Calculated properties

1. Ga2CrTeO8 in Cmmm: DFT (PBEsol) net magnetization 0.17 μB/atom
2. CoRhCl6 in R-3: rMS-RPBEl net magnetization 0.49 μB/atom